Computed values

Within PET-MAD-S 1.6 (machine-learned potential), Hf2Zr4Pt3Rh3 in Pmmm (1 + 1 superlattice) is found to have a volume of 18.5 Å³ per atom.
Ta3W3Au2 in R-3 (2 + 2 superlattice) was studied in HSE06, where its volume equals 16.8 Å³ per atom.
AgPtCu2 in P2/c (4 + 4 superlattice) was studied in EAM (force field), where its volume equals 13.8 Å³ per atom.
Within PBEsol, CaLaTe2 in P4/mmm is found to have a volume of 32.0 Å³ per atom.